{"compound": "CoSi", "space_group": "P213, cubic", "system": "nitrogen interstitial defect (N_i), p(NH3) = p(H2) = 1 bar, assuming no compound formation", "method": "DFT-r2SCAN", "remark": "not checked against measurements", "log10 of the solubility in N atoms per host atom (100 °C)": -47.4, "log10 of the solubility in N atoms per host atom (400 °C)": -25.7, "log10 of the solubility in N atoms per host atom (800 °C)": -15.5}
{"compound": "RuTi", "space_group": "Pm-3m, cubic", "system": "nitrogen interstitial defect (N_i), p(NH3) = p(H2) = 1 bar, assuming no compound formation", "method": "r²SCAN+rVV10 on rescaled r²SCAN geometries", "remark": "not checked against measurements", "log10 of the solubility in N atoms per host atom (100 °C)": -3.7}